DFT results

r2SCAN predicts that the ordered Ta0.5Nb0.5VNi (011) surface (space group #38) (no spin) has a specific surface energy of 2.81 J/m².
r2SCAN gives the ErTi2Fe9 (10-14) surface (space group #166) a specific surface energy of 2.45 J/m².
RPBE gives the (331) surface of ScNi4Zn (space group F-43m) (no spin) a specific surface energy of 1.73 J/m².
r2SCAN predicts that the Rh3Ge4 (111) surface (space group #62) has a specific surface energy of 1.27 J/m².
r2SCAN predicts that the Mn2Fe5Al (112) surface (space group #139) has a specific surface energy of 2.34 J/m².
r2SCAN predicts that the YCo3 (021) surface (space group #63) has a specific surface energy of 1.77 J/m².
r2SCAN predicts that the Ni2Pt3 (012) surface (space group #2) has a specific surface energy of 1.83 J/m².
r2SCAN+rVV10 gives the LaAgSb2 (102) surface (space group #129) a specific surface energy of 0.91 J/m².
r2SCAN+rVV10 gives the fcc La (100) surface (space group #225) a specific surface energy of 0.85 J/m².
r2SCAN gives the (10-11) surface of Sr2InGe3 (space group P3m1) a specific surface energy of 0.57 J/m².
r2SCAN+rVV10 predicts that the Na2Pb3Br8 (10-17) surface (space group #166) has a specific surface energy of 0.24 J/m².
r2SCAN predicts that the La2Ni9Al (201) surface (space group #65) has a specific surface energy of 1.83 J/m².